Simulation summary

Q: What does r2SCAN with spin–orbit coupling give for TaMnCoIr (space group Pmmm)?
A: The orbital moment per Ir atom (M ∥ a) is 0.028 μB.

Task: estimate the r2SCAN with spin–orbit coupling result for Fe4 P4 Ti3 (space group Immm).
Answer: orbital moment μL of Fe for b-axis magnetisation 0.034 μB and orbital moment μL of Fe with magnetisation parallel to [4 0 −3] 0.030 μB

Task: estimate the r2SCAN with spin–orbit coupling result for Fe3 Si1 Ti2 (space group P6_3/mmc).
Answer: orbital moment μL of Ti for spins parallel to the c axis -0.014 μB, orbital moment μL of Fe for spins parallel to the c axis 0.042 μB, orbital moment μL of Si for spins parallel to the c axis 0.000 μB, orbital moment per Ti atom (M ∥ a) -0.022 μB, orbital moment per Fe atom (M ∥ a) 0.044 μB and orbital moment per Si atom (M ∥ a) -0.002 μB

Task: estimate the r2SCAN with spin–orbit coupling result for Sc3 Ti1 (space group P6_3/mmc).
Answer: orbital moment μL of Ti for spins parallel to the c axis -0.019 μB and orbital moment per Ti atom (M ∥ a) -0.020 μB